DFT results

Fe4LaO12Sm3 (Pm, #6), ion: Cu, by: interstitial, directions: 1 by a search for hops corrected in HSE06 (with a learned potential, which alone relaxed some or all structures) => migration barrier for interstitial Cu along the easiest path, by HSE06 0.392 eV
BaO8V3 (P21/m, #11) by HSE06 (on a learned potential's structures, which DFT didn't relax again where its forces were small, with any size correction from that potential's own relaxations, and in HSE06's lattice) => migration barrier for interstitial Cu along the easiest path, by HSE06 0.75 eV
rock-salt CaO (Fm-3m) by a search for hops corrected in HSE06 (with a learned potential, which alone relaxed some or all structures) => migration barrier for interstitial Cu along the easiest path, by HSE06 0.134 eV
Ba2CoO5Y (P21/c, #14) by HSE06 (on a learned potential's structures, which DFT didn't relax again where its forces were small, with any size correction from that potential's own relaxations, and in HSE06's lattice) (remark: here with no correction for the supercell's size) => migration barrier for interstitial Cu along the easiest path, by HSE06 1.163 eV
AlBCaO4 (Ccc2, #37), ion: Cu, by: interstitial, directions: 1 by a search for hops corrected in HSE06 (with a learned potential, which alone relaxed some or all structures) (remark: here with no correction for the supercell's size) => migration barrier for interstitial Cu along the easiest path, by HSE06 0.82 eV
O5SiV2 (P-1, #2), ion: Cu, by: interstitial, directions: 1 by a search for hops corrected in HSE06 (with a learned potential, which alone relaxed some or all structures) => migration barrier for interstitial Cu along the easiest path, by HSE06 1.171 eV
ordered Ge0.5Si0.5O2 (I-4, #82) by a search for hops corrected in HSE06 (with a learned potential, which alone relaxed some or all structures) => migration barrier for interstitial Cu along the easiest path, by HSE06 0.258 eV
ordered Sn0.5Ge0.5O2 (I41md, #109), ion: Cu, by: interstitial, directions: 1 by a search for hops corrected in HSE06 (with a learned potential, which alone relaxed some or all structures) (remark: here with no correction for the supercell's size) => migration barrier for interstitial Cu along the easiest path, by HSE06 0.069 eV
MoO6Y3 (R-3, #148) by a search for hops corrected in HSE06 (with a learned potential, which alone relaxed some or all structures) => migration barrier for interstitial Cu along the easiest path, by HSE06 0.946 eV
O7Sb2Sr2 weberite by a search for hops corrected in HSE06 (with a learned potential, which alone relaxed some or all structures) => migration barrier for interstitial Cu along the easiest path, by HSE06 1.276 eV
Ga2O5Sr2 (Pbca, #61) by HSE06 (on a learned potential's structures, which DFT didn't relax again where its forces were small, with any size correction from that potential's own relaxations, and in HSE06's lattice) => migration barrier for interstitial Cu along the easiest path, by HSE06 1.885 eV
orthorhombic BiNbO4 by HSE06 (on a learned potential's structures, which DFT didn't relax again where its forces were small, with any size correction from that potential's own relaxations, and in HSE06's lattice) => migration barrier for interstitial Cu along the easiest path, by HSE06 0.674 eV
La2MnNiO6 (P21/c, #14) by HSE06 (on a learned potential's structures, which DFT didn't relax again where its forces were small, with any size correction from that potential's own relaxations, and in HSE06's lattice) => migration barrier for interstitial Cu along the easiest path, by HSE06 0.649 eV
tetragonal NiO6Sr2W by a search for hops corrected in HSE06 (with a learned potential, which alone relaxed some or all structures) => migration barrier for interstitial Cu along the easiest path, by HSE06 0.623 eV
thortveitite-type Cd2As2O7 (C2/m) by a search for hops corrected in HSE06 (with a learned potential, which alone relaxed some or all structures) (remark: here with no correction for the supercell's size) => migration barrier for interstitial Cu along the easiest path, by HSE06 0.444 eV
V3MoO6 (R3), ion: Cu, by: interstitial, directions: 1 by a search for hops corrected in HSE06 (with a learned potential, which alone relaxed some or all structures) => migration barrier for interstitial Cu along the easiest path, by HSE06 1.899 eV